Simulation summary

| Compound | Space group | Theory | Remark | Result |
|---|---|---|---|---|
| HgVO3 | P-1 | HSE06 | - | calculated least direct gap 3.04 eV; calculated band gap with spin-orbit coupling 2.76 eV; calculated least direct gap with spin-orbit coupling 3.03 eV |
| C17H10AgF5N4O2 | P-1 | HSE06 | - | calculated least direct gap 2.82 eV; calculated band gap with spin-orbit coupling 2.80 eV |
| Rb2AsO3F | Pnma | HSE06 | - | calculated least direct gap 5.55 eV; calculated band gap with spin-orbit coupling 5.55 eV |
| Cs2RbKI4 | P2/m | HSE06 | - | calculated least direct gap 4.93 eV; calculated band gap with spin-orbit coupling 4.59 eV; calculated least direct gap with spin-orbit coupling 4.59 eV |
| CsRbSn2As2 | P3m1 | HSE06 | - | calculated least direct gap 0.72 eV; calculated band gap with spin-orbit coupling 0.66 eV; calculated least direct gap with spin-orbit coupling 0.70 eV |
| C18H12N2NiS2 | P21/c | HSE06 | - | calculated least direct gap 1.90 eV |
| BiCuSF2 | Cmcm | HSE06 | - | calculated least direct gap 3.06 eV; calculated band gap with spin-orbit coupling 2.45 eV; calculated least direct gap with spin-orbit coupling 2.66 eV |
| ZnFeVO4 | C2/m | HSE06 | - | calculated least direct gap 1.83 eV |
| C10H10N2 | P21 | HSE06 | - | calculated least direct gap 3.82 eV; calculated band gap with spin-orbit coupling 3.80 eV |
| NaAgMnBr6 | P312 | HSE06 | - | calculated least direct gap 0.73 eV |
| SrTaON2 | C2/m | HSE06 | - | calculated least direct gap 3.13 eV; calculated band gap with spin-orbit coupling 2.97 eV; calculated least direct gap with spin-orbit coupling 3.13 eV |
| KBe2B2O4(BO3) | Pmn21 | HSE06 | - | calculated least direct gap 6.78 eV; calculated band gap with spin-orbit coupling 6.72 eV |
| BaLa2Te4 | Pnma | HSE06 | - | calculated least direct gap 1.40 eV; calculated band gap with spin-orbit coupling 1.20 eV; calculated least direct gap with spin-orbit coupling 1.20 eV |
| NiAs2O6 | P-31m | GW (G0W0@r²SCAN) | - | calculated least direct gap 4.63 eV; calculated band gap with spin-orbit coupling 4.47 eV; quasiparticle weight at valence top 0.70; quasiparticle weight at conduction bottom 0.82 |
| SrNiF6 | R-3 | HSE06 | - | calculated least direct gap 4.51 eV; calculated band gap with spin-orbit coupling 4.47 eV |
| Ho3(SeO3)4F | P63mc | HSE06 | 4f levels left out | calculated least direct gap 5.44 eV |
| C18H16N2O | P-1 | r²SCAN+rVV10 | - | calculated least direct gap 2.18 eV |
| CmCd3P3 | P63/mmc | r2SCAN | - | calculated least direct gap 0.87 eV |
| CsAuCl4 | C2/c | HSE06 | - | calculated least direct gap 3.08 eV; calculated band gap with spin-orbit coupling 3.02 eV; calculated least direct gap with spin-orbit coupling 3.07 eV |
| Ag4BrClF2 | Pmmn | HSE06 | - | calculated least direct gap 2.33 eV; calculated band gap with spin-orbit coupling 1.76 eV |
| NaBaHgAs | F-43m | HSE06 | - | calculated least direct gap 1.35 eV; calculated band gap with spin-orbit coupling 1.05 eV; calculated least direct gap with spin-orbit coupling 1.21 eV |
| ZnUSbO6 | P-31c | HSE06 | - | calculated least direct gap 3.58 eV |
| LiBiB2O5 | C2/c | HSE06 | - | calculated least direct gap 4.94 eV; calculated band gap with spin-orbit coupling 4.36 eV; calculated least direct gap with spin-orbit coupling 4.49 eV |
| CmSbBr6 | C2 | HSE06 | - | calculated least direct gap 3.82 eV; calculated band gap with spin-orbit coupling 3.49 eV |
| chalcopyrite CdSnSb2 | - | GW (G0W0@HSE06) | - | calculated least direct gap 0.16 eV; quasiparticle weight at valence top 0.75; quasiparticle weight at conduction bottom 0.76 |
| RbNaB2Cl8 | R-3m | HSE06 | - | calculated least direct gap 6.98 eV; calculated band gap with spin-orbit coupling 6.94 eV |
| HgZnTe2 | R3m | HSE06 | - | calculated least direct gap 0.85 eV; calculated band gap with spin-orbit coupling 0.54 eV; calculated least direct gap with spin-orbit coupling 0.54 eV |
| C15H14O2S | P-1 | HSE06 | - | calculated least direct gap 2.74 eV; calculated band gap with spin-orbit coupling 2.73 eV |
| Na2CaRuCl8 | P2/m | HSE06 | - | calculated least direct gap 2.03 eV |
| Yb2Cu3(TeO3)4Cl4 | P-1 | HSE06 | - | calculated least direct gap 3.41 eV |
| RbNaTlBi | R3m | HSE06 | - | calculated least direct gap 1.11 eV; calculated band gap with spin-orbit coupling 0.07 eV; calculated least direct gap with spin-orbit coupling 0.34 eV |
| CsKMnI4 | P21/m | HSE06 | - | calculated least direct gap 4.47 eV; calculated band gap with spin-orbit coupling 4.28 eV |